Computed values

When Li3SbO4 [P-43n] is calculated with MACE-MPA-0 (machine-learned potential), the energy of formation is -1.82 eV per atom.